VW2S4 in C2/m / DFT (PBEsol) / K0: 123 GPa